harmonic transition-state theory on optB88-vdW//rev-vdW-DF2 run on the reaction Ru(CH2CHCHCH2)(PhEt)* → Ru(CH2CHCHCH)(PhEt)* + H* on Ru(0001) precovered with 7.5 NH per nm², 1.59 nm² cell, PhEt: ethylbenzene (remark: the same calculation in rev-vdW-DF2 missed its lab check on clean surfaces' barriers; may be too fast, as any rise to the separated fragments isn't counted) finished: log10 of the forward rate constant in s⁻¹ (200 °C) = 7.8, log10 of the forward rate constant in s⁻¹ (300 °C) = 8.9, log10 of the forward rate constant in s⁻¹ (400 °C) = 9.6, log10 of the reaction probability per collision from the gas (300 °C, if the layer doesn't block it) = -1.4
harmonic transition-state theory on r2SCAN+rVV10//rev-vdW-DF2 run on H transfer to the surface, SiHOC(CH3)(CHC(CH3)(O))* → SiOC(CH3)(CHC(CH3)(O))* + H*, on Mo(110) (remark: the same calculation in rev-vdW-DF2 missed its lab check on barriers) finished: log10 of the forward rate constant in s⁻¹ (200 °C) = 9.2, log10 of the forward rate constant in s⁻¹ (300 °C) = 9.8, log10 of the forward rate constant in s⁻¹ (400 °C) = 10.3, log10 of the backward rate constant in s⁻¹ (300 °C, per site at unit coverages) = 7.7